zinc-blende gallium phosphide in #216, O dopant on a P site adjacent to a Si dopant on a Ga site, q = +1, S = 1/2, approximate Cs symmetry by r²SCAN on HSE06 geometries (remark: this charge is never the stable one) => net spin magnetization summed over all Ga sites 0.62 electrons, net spin magnetization summed over all O sites 0.08 electrons, net spin magnetization summed over all P sites 0.28 electrons, net spin magnetization summed over all Si sites 0.02 electrons
IGZO in #10, N dopant on an O site adjacent to a N dopant on an O site, q = -1, S = 1/2, roughly C1 symmetry, O position (first shell 2 Ga + 2 Zn, d_avg = 2.03 Å) plus O position (first shell 2 Ga + 2 Zn, d_avg = 2.03 Å), row-type Ga/Zn arrangement by DD-PBE0 on HSE06 geometries => net spin magnetization summed over all Ga sites -0.01 electrons, net spin magnetization summed over all In sites 0.00 electrons, net spin magnetization summed over all N sites 0.84 electrons, net spin magnetization summed over all O sites 0.14 electrons, net spin magnetization summed over all Zn sites 0.03 electrons
tetragonal rutile tin dioxide, Ga dopant on a Sn site adjacent to interstitial H, defect charge +1, electron spin 1/2, point symmetry ~C1 by DD-PBE0 on HSE06 geometries => net spin magnetization summed over all Ga sites -0.01 electrons, net spin magnetization summed over all H sites 0.00 electrons, net spin magnetization summed over all O sites 1.02 electrons, net spin magnetization summed over all Sn sites -0.01 electrons
baddeleyite (zirconia), Ga dopant on a Zr site adjacent to a Ta dopant on a Zr site, defect charge +1, electron spin 1/2, point symmetry ~C1 by r²SCAN on HSE06 geometries (remark: a lower, rearranged state exists) => net spin magnetization summed over all Ga sites -0.01 electrons, net spin magnetization summed over all O sites 1.04 electrons, net spin magnetization summed over all Ta sites 0.00 electrons, net spin magnetization summed over all Zr sites -0.04 electrons